| formula | functional | remark | density of electronic states g(E) within roughly 0.4 eV on either side of the Fermi level [states/eV per atom] |
|---|---|---|---|
| hexagonal zirconium monoxide | GGA-PBEsol | doubtful: the average over energy may be far from the value at the Fermi level itself, and can even change the other way | 0.104 |